Simulation summary

[PET-OMat-S (machine-learned potential)] Ir5Tl (Cmmm), in the Pt5Tl lattice: wavenumber of the lowest-lying optical phonon at the Brillouin zone centre (negative if imaginary) = 30.74 1/cm
[DFT-PBEsol] Ba3Mg3AsP2H3 (R3): me* = 0.30 m_0
[DFT-PBEsol] Hg2STe (Pmn21), at p = 1.5 GPa: wavenumber of the lowest-lying optical phonon at the Brillouin zone centre (negative if imaginary) = 12.04 1/cm
[DFT (LDA)] Mg3RhAg2 (P4/mmm) (remark: without LO-TO splitting): highest optical phonon frequency at Γ = 316 1/cm
[SevenNet-l3i5 (machine-learned potential)] MAX-phase Ta2GaC, under biaxial strain of -2.4% in the (0001) plane (remark: without LO-TO splitting): highest optical phonon frequency at Γ = 639 1/cm
[DFT (LDA)] TiNb2 (Cmmm): theoretical band-gap energy = 0.00 eV
[DFT-PBEsol] Pb3SnTe4 (R-3m): bulk modulus K = 45 GPa
[rev-vdW-DF2] Rb3LiI8 (Cm) (remark: doubtful): me* = 0.67 m_0
[optB88-vdW] PtSeTe (P-3m1): wavenumber of the lowest-lying optical phonon at the Brillouin zone centre (negative if imaginary) = 32.57 1/cm
[rev-vdW-DF2] Ag2ZnGeTe4 (I-42m): density of electronic states g(E) within roughly 0.2 eV on either side of the Fermi level = 0.217 states/eV per atom
[MACE-MPA-0+D3(BJ) (machine-learned potential)] Sr2AuBiO6 (C2/m) (remark: without LO-TO splitting): highest optical phonon frequency at Γ = 642 1/cm
[mTASK] P3O4Br (P4/mmm) (remark: doubtful: the gap is so narrow that the bands may be inverted): me* = 0.20 m_0